{"compound": "Mo3CrN4", "space_group": "P-6m2, #187", "method": "PET-OMat-S (machine-learned potential)", "mean atomic volume [Å³ per atom]": 10}
{"compound": "Sc5Al3N8", "space_group": "Cmm2", "method": "DFT-PBE", "remark": "doubtful: it includes the strain energy of another functional's geometry", "enthalpy of formation [eV per atom]": -1.6}
{"compound": "β-magnesium chloride", "method": "r2SCAN+D3(BJ)", "theoretical bandgap energy [eV]": 6.5, "experiment": "MgCl2 (R-3m): band gap 9.2 eV"}
{"compound": "WMo3STe7", "space_group": "Pm, #6", "system": "neutral molybdenum monovacancy (V(Mo)) (site 2 of 3), 48-atom cell, from the pure elements", "method": "PBE+D3(BJ)", "E_form [eV]": 2.3}
{"compound": "Sc2TaNbO8 (010) surface", "space_group": "Cmmm, #65", "system": "3.5 Å film", "method": "MACE-MPA-0 (machine-learned potential)", "surface energy [J m⁻²]": 0.9}
{"compound": "Au3CuSn4", "space_group": "C2/m", "system": "(100) surface, 11.0 Å film", "method": "MACE-MPA-0 (machine-learned potential)", "surface energy [J m⁻²]": 0.7}
{"compound": "Ga3PAs2", "space_group": "Pmn21, #31", "method": "HSE06@PBE", "theoretical bandgap energy [eV]": 1.7}
{"compound": "Nb5MoN6", "space_group": "P-6m2, #187", "method": "revPBE", "remark": "doubtful: it includes the strain energy of another functional's geometry", "enthalpy of formation [eV per atom]": -1.0}